CdZn4S3Te2 in R3m, (11-20) face, 6.2 Å thick layer / PBE / average distance from each atom to its closest neighbor: 2.389 Å / distance between the top and bottom atomic planes of the slab: 4.835 Å / shortest nearest-neighbor distance: 2.264 Å
CdCl2 in P-4m2, free-standing 2D crystal, number of layers: 5 / r2SCAN+D3(BJ) / average distance from each atom to its closest neighbor: 2.481 Å
rutile HfO2, (110) face, 13.5 Å thick layer / LDA / average distance from each atom to its closest neighbor: 1.992 Å / distance between the top and bottom atomic planes of the slab: 12.96 Å / shortest nearest-neighbor distance: 1.926 Å
antimonselite (Sb2Se3), free-standing 2D crystal, number of layers: 2 / rev-vdW-DF2 / average distance from each atom to its closest neighbor: 2.686 Å / out-of-plane distance between the outermost atoms: 11.35 Å / average interlayer spacing: 6.054 Å
K2TlIn in F-43m, (110) face, 11.6 Å thick layer / PBE / average distance from each atom to its closest neighbor: 3.215 Å / distance between the top and bottom atomic planes of the slab: 14.01 Å / shortest nearest-neighbor distance: 2.928 Å
Ni, (110) film, about 9 Å thick, with Pd for the outermost Ni / PBE / average distance from each atom to its closest neighbor: 2.477 Å / out-of-plane distance between the outermost atoms: 7.787 Å / distance from a substituted site to the nearest host atom in the film: 2.582 Å
Ni4GeSi in Pmn21, (100) surface, 7.5 Å film / PBEsol / average distance from each atom to its closest neighbor: 2.335 Å / distance between the top and bottom atomic planes of the slab: 6.178 Å / shortest nearest-neighbor distance: 2.273 Å
CoB in Pnma, (001) face, 3.9 Å thick layer / LDA / average distance from each atom to its closest neighbor: 1.845 Å / distance between the top and bottom atomic planes of the slab: 2.629 Å / shortest nearest-neighbor distance: 1.726 Å
AlBN2 in P3m1, (11-20) face, 8.6 Å thick layer / PBEsol / average distance from each atom to its closest neighbor: 1.593 Å / distance between the top and bottom atomic planes of the slab: 7.438 Å / shortest nearest-neighbor distance: 1.440 Å
alpha-Ti, (0001) face, 20.4 Å thick layer / LDA / average distance from each atom to its closest neighbor: 2.748 Å / distance between the top and bottom atomic planes of the slab: 17.93 Å / shortest nearest-neighbor distance: 2.682 Å
PtFe3, (111) slab, ~8 Å thick, outermost Pt replaced by Au / PBEsol / average distance from each atom to its closest neighbor: 2.548 Å / out-of-plane distance between the outermost atoms: 6.625 Å / distance from a substituted site to the nearest host atom in the film: 2.605 Å
IrCoSi2 in P21, (001) face, 13.9 Å thick layer / PBE / average distance from each atom to its closest neighbor: 2.363 Å / distance between the top and bottom atomic planes of the slab: 12.18 Å / shortest nearest-neighbor distance: 2.303 Å
AgCuCl2 in P3m1, (11-20) face, 7.9 Å thick layer / PBE / average distance from each atom to its closest neighbor: 2.342 Å / distance between the top and bottom atomic planes of the slab: 6.199 Å / shortest nearest-neighbor distance: 2.235 Å
Sc2In2AlN5 in C2/m, (100) face, 4.6 Å thick layer / r2SCAN / average distance from each atom to its closest neighbor: 2.081 Å / distance between the top and bottom atomic planes of the slab: 3.578 Å / shortest nearest-neighbor distance: 1.893 Å
Li2AgSn in Fm-3m, (110) face, 4.5 Å thick layer / LDA / average distance from each atom to its closest neighbor: 2.761 Å / distance between the top and bottom atomic planes of the slab: 3.054 Å
AlBNP in Cm, (010) face, 6.1 Å thick layer / PBEsol / average distance from each atom to its closest neighbor: 1.714 Å / distance between the top and bottom atomic planes of the slab: 5.546 Å / shortest nearest-neighbor distance: 1.428 Å
δ-WN in P-6m2, (11-20) surface, 11.4 Å film / PBEsol / average distance from each atom to its closest neighbor: 2.132 Å / distance between the top and bottom atomic planes of the slab: 9.803 Å / shortest nearest-neighbor distance: 2.084 Å
TiMoN2 in P-3m1, (10-10) surface, 9.8 Å film / PBEsol / average distance from each atom to its closest neighbor: 2.076 Å / distance between the top and bottom atomic planes of the slab: 8.600 Å / shortest nearest-neighbor distance: 1.969 Å
WP2 in Cmc21, (010) surface, 22.4 Å film / PBE / average distance from each atom to its closest neighbor: 2.288 Å / distance between the top and bottom atomic planes of the slab: 21.45 Å / shortest nearest-neighbor distance: 2.160 Å
YScN2, (100) slab, roughly 8 Å in thickness, a {110} face of the cubic parent, outermost yttrium substituted with gallium / PBE / average distance from each atom to its closest neighbor: 2.064 Å / out-of-plane distance between the outermost atoms: 6.641 Å / distance from a substituted site to the nearest host atom in the film: 1.859 Å
NbMoN2 in P63/mmc, (11-20) face, 5.8 Å thick layer / PBE / average distance from each atom to its closest neighbor: 2.088 Å / distance between the top and bottom atomic planes of the slab: 4.108 Å / shortest nearest-neighbor distance: 2.040 Å
beta-Ga2O3 in C2/m, (100) face, 12.1 Å thick layer / PBE / average distance from each atom to its closest neighbor: 1.889 Å / distance between the top and bottom atomic planes of the slab: 10.21 Å / shortest nearest-neighbor distance: 1.851 Å
xenotime-type LuPO4, (110) face, 9.6 Å thick layer / PBEsol / average distance from each atom to its closest neighbor: 1.663 Å / distance between the top and bottom atomic planes of the slab: 9.032 Å / shortest nearest-neighbor distance: 1.539 Å
Zn5S2Se2Te in I-4m2, (100) face, 4.0 Å thick layer / PBE / average distance from each atom to its closest neighbor: 2.357 Å / distance between the top and bottom atomic planes of the slab: 3.390 Å / shortest nearest-neighbor distance: 2.262 Å
TaFeP in Pnma, (001) surface, 6.9 Å film / PBEsol (remark: doubtful) / average distance from each atom to its closest neighbor: 2.336 Å / distance between the top and bottom atomic planes of the slab: 5.622 Å / shortest nearest-neighbor distance: 2.224 Å
RuIr5 in C2/m, (010) face, 4.0 Å thick layer / LDA / average distance from each atom to its closest neighbor: 2.523 Å / distance between the top and bottom atomic planes of the slab: 2.468 Å / shortest nearest-neighbor distance: 2.468 Å
FeMoAs2 in Pmn21, (100) face, 10.0 Å thick layer / PBE / average distance from each atom to its closest neighbor: 2.421 Å / distance between the top and bottom atomic planes of the slab: 8.640 Å / shortest nearest-neighbor distance: 2.319 Å
LiSrSbS3 in P21/c, (010) face, 12.4 Å thick layer / PBE / average distance from each atom to its closest neighbor: 2.486 Å / distance between the top and bottom atomic planes of the slab: 11.50 Å / shortest nearest-neighbor distance: 2.321 Å
LaZrBr2 in R3m, free-standing 2D crystal, 1 layer thick / PBE+D3(BJ) / average distance from each atom to its closest neighbor: 2.917 Å / out-of-plane distance between the outermost atoms: 6.701 Å / lattice parameter a: 3.698 Å
ZrSeTe in P3m1, free-standing 2D crystal, number of layers: 4 / PBE+D3(BJ) / average distance from each atom to its closest neighbor: 2.752 Å / out-of-plane distance between the outermost atoms: 22.48 Å / average interlayer spacing: 6.352 Å
LaSbTe in P4/nmm, (001) face, 9.4 Å thick layer / PBEsol / average distance from each atom to its closest neighbor: 3.183 Å / distance between the top and bottom atomic planes of the slab: 7.156 Å / shortest nearest-neighbor distance: 3.086 Å
Nb2O5 in Pmmn, (010) face, 6.5 Å thick layer / r2SCAN / average distance from each atom to its closest neighbor: 1.866 Å / distance between the top and bottom atomic planes of the slab: 4.598 Å / shortest nearest-neighbor distance: 1.810 Å